substitutional hydrogen on an oxygen site, H_O, in amorphous indium aluminum zinc oxide (In:Al:Zn = 3:1:2), charge +1, with H bonded to In at 1.88 Å, In at 1.92 Å, and 2.44 Å from the nearest O by r2SCAN meta-GGA (remark: a learned potential made the glass; this method's wavenumbers just missed their lab check) -> highest harmonic wavenumber of H 1405 cm-1, Bader charge of H -0.45 e
one H sitting in an O vacancy of amorphous In-Mg oxide having In:Mg = 5:1, charge -1, with H bonded to In at 1.83 Å, Mg at 2.22 Å, In at 2.44 Å, and 2.39 Å from the nearest O by r2SCAN meta-GGA (remark: a learned potential made the glass; this method's wavenumbers just missed their lab check) -> highest harmonic wavenumber of H 1517 cm-1, Bader charge of H -0.52 e
one H sitting in an O vacancy of amorphous In-Ti oxide having In:Ti = 5:1, charge -1, with H bonded to Ti at 1.75 Å, In at 1.94 Å, and 2.15 Å from the nearest O by r2SCAN meta-GGA (remark: a learned potential made the glass; this method's wavenumbers just missed their lab check) -> highest harmonic wavenumber of H 1668 cm-1, Bader charge of H -0.50 e
interstitial H in amorphous In-Si-Zn oxide (In:Si:Zn = 3:1:2), charge -1, with H bonded to In at 2.00 Å, Zn at 2.00 Å, In at 2.17 Å, and 2.42 Å from the nearest O by r2SCAN meta-GGA (remark: a learned potential made the glass; this method's wavenumbers just missed their lab check) -> highest harmonic wavenumber of H 1223 cm-1, Bader charge of H -0.50 e
interstitial H in amorphous In-Hf oxide (In:Hf = 5:1), charge -1, with H bonded to In at 1.83 Å, In at 1.86 Å, Hf at 2.28 Å, and 2.39 Å from the nearest O by r2SCAN meta-GGA (remark: a learned potential made the glass; this method's wavenumbers just missed their lab check) -> highest harmonic wavenumber of H 1772 cm-1, Bader charge of H -0.49 e
interstitial H in amorphous In-Ga-Sn-O with an In:Ga:Sn atomic ratio of 1:1:1, charge -1, with H bonded to Ga at 1.58 Å, In at 1.94 Å, and 2.42 Å from the nearest O by r2SCAN meta-GGA (remark: a learned potential made the glass; this method's wavenumbers just missed their lab check) -> highest harmonic wavenumber of H 2015 cm-1, Bader charge of H -0.44 e
H interstitial in an amorphous In-La mixed oxide (In:La = 5:1 by moles of metal), charge -1, with H bonded to In at 1.96 Å, In at 2.03 Å, In at 2.23 Å, and 2.44 Å from the nearest O by r2SCAN meta-GGA (remark: a learned potential made the glass; this method's wavenumbers just missed their lab check) -> highest harmonic wavenumber of H 1165 cm-1, Bader charge of H -0.49 e
H interstitial in an amorphous Sn-Zn mixed oxide (Sn:Zn = 1:1 by moles of metal), charge -1, with H bonded to Zn at 1.68 Å, Sn at 1.81 Å, and 2.57 Å from the nearest O by r2SCAN meta-GGA (remark: a learned potential made the glass; this method's wavenumbers just missed their lab check) -> highest harmonic wavenumber of H 1780 cm-1, Bader charge of H -0.44 e
an O vacancy holding one H in amorphous In-Ga oxide (In:Ga = 1:2), charge -1, with H bonded to Ga at 1.72 Å, Ga at 1.75 Å, and 2.48 Å from the nearest O by r2SCAN meta-GGA (remark: a learned potential made the glass; this method's wavenumbers just missed their lab check) -> highest harmonic wavenumber of H 1614 cm-1, Bader charge of H -0.50 e
one H sitting in an O vacancy of amorphous In-W oxide having In:W = 5:1, charge +1, with H bonded to In at 1.96 Å, In at 2.03 Å, In at 2.25 Å, and 2.56 Å from the nearest O by r2SCAN meta-GGA (remark: a learned potential made the glass; this method's wavenumbers just missed their lab check) -> highest harmonic wavenumber of H 1220 cm-1, Bader charge of H -0.49 e
one H sitting in an O vacancy of amorphous In-Sn oxide having In:Sn = 1:1, charge -1, with H bonded to Sn at 1.81 Å, In at 2.29 Å, and 2.59 Å from the nearest O by r2SCAN meta-GGA (remark: a learned potential made the glass; this method's wavenumbers just missed their lab check) -> highest harmonic wavenumber of H 1419 cm-1, Bader charge of H -0.43 e